Formula	Case	Theory	Remark	Desorption energy of the gaseous product [eV]
amorphous SiO2 surface bearing 4.1 Si-CH3 groups per square nanometer	etch step (*O)3Si(CH3) + HF(g) + NH3(g) → (*O)2SiF(CH3) + *OH + NH3(g) (HF breaking the Si-O back bond, with NH3 as the proton's relay), at the Si that starts bonded to O at 1.62, O at 1.64, O at 1.67 and C at 1.85 Å, whose 1.62 Å bond breaks, 1.45 nm² cell	rev-vdW-DF2//r2SCAN+rVV10	not checked against measurements; a better way to the gas may need less; may include the release of crowding strain; one patch of a glass that a learned potential made; one site of one small amorphous model	0.52